Simulation summary

When HfI4 adsorbed on bare Co(0001) (coverage 1.19 per nm², intact) is calculated with rev-vdW-DF2, the shortest Hf-Co bond length between adsorbate and surface is 2.28 Å.